BEEF-vdW on rev-vdW-DF2 geometries run on Cu(100) (clean surface), ordered monolayer of the alkyne C20H38 (R-C≡CH → RCC* + ½ H2, R = octadecyl), 4.51 molecules/nm², 2 per cell (remark: not checked against measurements) finished: SAM formation energy per molecule vs the unfunctionalized surface and gas-phase precursor (negative if exothermic) = -1.65 eV, substrate work function before coating = 4.73 eV
optB88-vdW on rev-vdW-DF2 geometries run on bare Mo(110), ordered monolayer of the alcohol C12H26O (R-OH → RO* + ½ H2, R = dodecyl), 4.77 molecules per nm², 1 per cell (remark: not checked against measurements) finished: SAM formation energy per molecule vs the unfunctionalized surface and gas-phase precursor (negative if exothermic) = -2.99 eV
r²SCAN+rVV10 on rev-vdW-DF2 geometries run on TiO₂ (anatase, (101) surface, no adsorbates), ordered monolayer of the thiol C4H10S (R-SH → RS* + H*, R = butyl, H* on a surface anion), 5.17 molecules/nm², 2 per cell (remark: not checked against measurements; protons moved, so the layer isn't quite the equation's product) finished: SAM formation energy per molecule vs the unfunctionalized surface and gas-phase precursor (negative if exothermic) = -1.13 eV
r²SCAN+rVV10 on rev-vdW-DF2 geometries run on bare Cu2O(111), ordered monolayer of the alcohol C12H26O (R-OH → RO* + H*, R = dodecyl, H* on a surface anion), 4.84 molecules per nm², 3 per cell (remark: not checked against measurements; a non-stoichiometric surface may be more stable; not every molecule is bonded to the surface; protons moved, so the layer isn't quite the equation's product; includes a rearrangement of the surface) finished: SAM formation energy per molecule vs the unfunctionalized surface and gas-phase precursor (negative if exothermic) = -2.06 eV
r²SCAN+rVV10 on rev-vdW-DF2 geometries run on Ru(0001) (clean surface), ordered monolayer of the carboxylic acid C9H18O2 (R-COOH → RCOO* + ½ H2, R = octyl), 4.54 molecules/nm², 2 per cell (remark: not checked against measurements) finished: SAM formation energy per molecule vs the unfunctionalized surface and gas-phase precursor (negative if exothermic) = -2.16 eV, substrate work function before coating = 5.16 eV
BEEF-vdW on rev-vdW-DF2 geometries run on W(110) (clean surface), ordered monolayer of the amine C18H39N (R-NH2 → RNH2*, R = octadecyl), 4.04 molecules/nm², 2 per cell (remark: not checked against measurements) finished: SAM formation energy per molecule vs the unfunctionalized surface and gas-phase precursor (negative if exothermic) = -1.81 eV, substrate work function before coating = 5.07 eV
r²SCAN+rVV10 on rev-vdW-DF2 geometries run on α-quartz SiO₂(0001) surface with a geminal silanol density of 9.7 nm⁻², ordered monolayer of the silanetriol C2H8O3Si (O-H* + R-Si(OH)3 → O-Si(OH)2R* + H2O, R = ethyl), 4.87 molecules/nm², 1 per cell (remark: not checked against measurements; the silanes aren't cross-linked) finished: SAM formation energy per molecule vs the unfunctionalized surface and gas-phase precursor (negative if exothermic) = -0.63 eV
r²SCAN+rVV10 on rev-vdW-DF2 geometries run on pristine TiN(100), ordered monolayer of the thiol C11H24OS (R-SH → RS* + ½ H2, R = 11-hydroxyundecyl), 3.2 molecules/nm², 2 per cell (remark: not checked against measurements) finished: SAM formation energy per molecule vs the unfunctionalized surface and gas-phase precursor (negative if exothermic) = -2.29 eV, substrate work function before coating = 2.79 eV
optB88-vdW on rev-vdW-DF2 geometries run on bare Co(0001), ordered monolayer of the amine C18H39N (R-NH2 → RNH2*, R = octadecyl), 3.81 molecules per nm², 1 per cell (remark: not checked against measurements) finished: SAM formation energy per molecule vs the unfunctionalized surface and gas-phase precursor (negative if exothermic) = -2.84 eV
r²SCAN+rVV10 on rev-vdW-DF2 geometries run on bare m-WO₃(001) surface, ordered monolayer of the carboxylic acid C12H24O2 (R-COOH → RCOO* + H*, R = undecyl, H* on a surface anion), 1.84 molecules/nm², 1 per cell (remark: not checked against measurements; protons moved, so the layer isn't quite the equation's product) finished: SAM formation energy per molecule vs the unfunctionalized surface and gas-phase precursor (negative if exothermic) = -2.12 eV
rev-vdW-DF2 run on Rh(111) (clean surface), ordered monolayer of the phosphonic acid C12H27O3P (R-PO(OH)2 → RPO3H* + ½ H2, R = dodecyl), 3.22 molecules/nm², 1 per cell (remark: not checked against measurements) finished: SAM formation energy per molecule vs the unfunctionalized surface and gas-phase precursor (negative if exothermic) = -2.38 eV, energy change per unit area on reaction of the gas with the uncoated surface (negative if energy is released) = -7.7 eV/nm², substrate work function before coating = 5.46 eV
r²SCAN+rVV10 on rev-vdW-DF2 geometries run on bare α-Al2O3(0001), ordered monolayer of the thiol C11H24OS (R-SH → RS* + H*, R = 11-hydroxyundecyl, H* on a surface anion), 3.41 molecules per nm², 2 per cell (remark: not checked against measurements) finished: SAM formation energy per molecule vs the unfunctionalized surface and gas-phase precursor (negative if exothermic) = -2.44 eV
optB88-vdW on rev-vdW-DF2 geometries run on bare m-HfO₂(001) surface, ordered monolayer of the alcohol C18H38O (R-OH → RO* + H*, R = octadecyl, H* on a surface anion), 2.53 molecules/nm², 2 per cell (remark: not checked against measurements) finished: SAM formation energy per molecule vs the unfunctionalized surface and gas-phase precursor (negative if exothermic) = -4.24 eV